TaSn in P213, (001) surface, 5.4 Å film
functional: hybrid DFT (HSE06)
remark: doubtful
work function: 3.96 eV